SevenNet-l3i5 (machine-learned potential) gives Ni2OSe (R-3m) a lowest optical phonon at the zone centre (negative if imaginary) of -171.7 cm⁻¹.